First-principles data

r2SCAN run on In2 Ru4 Ta3 [#139], (0 0 1) slab finished: vacuum work function = 4.31 eV
r2SCAN run on Sc5AgPb3 [P63/mcm], (0001) surface finished: vacuum work function = 3.22 eV
r2SCAN run on Be1 Co2 Si1 Y2 [#12], (1 0 1) slab finished: vacuum work function = 2.42 eV
r2SCAN run on In1 Os3 Sc4 [#65], (1 2 0) slab finished: vacuum work function = 3.96 eV
PBEsol run on alpha-WB, (1 1 0) slab finished: vacuum work function = 4.83 eV
r2SCAN run on Ga1 In1 Rh2 [#123], (1 1 0) slab finished: vacuum work function = 4.60 eV
r2SCAN run on Fe1 Mn4 V5 [#166], (11-20) slab finished: vacuum work function = 4.52 eV
r2SCAN run on B4 Ti3 [#71], (0 0 1) slab finished: vacuum work function = 3.67 eV
r2SCAN run on Ac3 Ge1 Se2 [#71], (1 0 5) slab finished: vacuum work function = 2.45 eV
r2SCAN run on Cu1 Mg2 Zn3 [#194], (11-22) slab finished: vacuum work function = 4.19 eV
r2SCAN run on Fe3 Y1 [#166], (01-12) slab finished: vacuum work function = 3.38 eV
r2SCAN run on FeSi-type PdAl, (2 0 1) slab finished: vacuum work function = 4.77 eV
PBEsol run on N2 Pt1 Re1 [#194], (11-22) slab finished: vacuum work function = 4.79 eV
r2SCAN run on Ag3 Au8 [#12], (1 1 3) slab finished: vacuum work function = 4.96 eV
r2SCAN run on Ag1 Al1 Cu1 [#10], (1 0 2) slab finished: vacuum work function = 4.44 eV
r2SCAN run on La2 N1 S1 [#166], (01-18) slab finished: vacuum work function = 1.84 eV
r2SCAN run on Hf1 Ni2 Si2 [#139], (1 1 6) slab, NSP calculation finished: vacuum work function = 4.32 eV
r²SCAN+rVV10 run on Te10 V7 [#12], (4 0 -1) slab finished: vacuum work function = 4.88 eV
r2SCAN run on Mg3 Pd13 Si2 [#123], (1 1 5) slab finished: vacuum work function = 4.71 eV
r2SCAN run on AcRh2Si2 [I4/mmm], (102) surface finished: vacuum work function = 3.89 eV
r2SCAN run on MnB2 [Pnma], (100) surface finished: vacuum work function = 5.18 eV [experiment: MnB2 (P6/mmm): work function 4.14 eV (thermionic constant term, thermionic emission)]
r2SCAN run on Fe2Pt3Al [P2/m], (111) surface finished: vacuum work function = 4.84 eV
r2SCAN run on Pt1 Ta1 W2 [#129], (0 0 1) slab finished: vacuum work function = 5.31 eV
r²SCAN+D4 run on H2 Hf2 N3 [#194], (0001) slab finished: vacuum work function = 1.83 eV